Calculated properties

m-ZrO2, defect pair of a La-on-Zr substitution and a Ta-on-Zr substitution, charge +1, spin 1/2, about C1 symmetry, nucleus: Zr with 7 O at 2.03 to 2.27 Å, 2.27 Å from the atom with the most spin | PBEsol on HSE06 geometries (remark: hardly checked against measurements for such a metal; a lower, rearranged state exists; the isotropic part lacks core polarization) | b(⁹¹Zr) (axial hf coupling, A∥ = a + 2b) 0.23 MHz